r²SCAN+rVV10 gives RbSbO2 [C2/c] a V/N of 20.2 A^3/atom.